Al1 Pt4 Si1 Zn1 in P4/mmm, tetragonal was studied in PBEsol, where its ρ(300 K) with SOC for 8 nm × 8 nm wire equals 12.4 uOhm cm.
Within PBEsol, Ir2 Mg1 Sc1 in Fm-3m, cubic is found to have a ρ(300 K) with SOC for 8 nm × 8 nm wire of 11.5 uOhm cm.
Within PBEsol, Al1 Ir2 Mg1 in Fm-3m, cubic is found to have a ρ(300 K) with SOC for 8 nm × 8 nm wire of 15.8 uOhm cm.
Ca1 Cd1 Tl1 Y1 in F-43m, cubic was studied in PBEsol, where its ρ(300 K) with SOC for 8 nm × 8 nm wire equals 43.6 uOhm cm.
beta-PdBi2 was studied in PBEsol, where its ρ(300 K) with SOC for 8 nm × 8 nm wire equals 64.5 uOhm cm.
Within PBEsol, H2 Li2 Pt1 in I4/mmm, tetragonal is found to have a ρ(300 K) with SOC for 8 nm × 8 nm wire of 13.1 uOhm cm.
Within PBEsol, Li2 Mg1 Pb1 in Fm-3m, cubic is found to have a ρ(300 K) with SOC for 8 nm × 8 nm wire of 36.3 uOhm cm.